Q: What does WC give for V$_{4}$Pd$_{4}$AgAu$_{3}$ [C2] (remark: doubtful: it includes the strain energy of another functional's geometry)?
A: The energy of mixing from VPdAu and VPdAg in the C2/c structure is -3.572 meV/atom.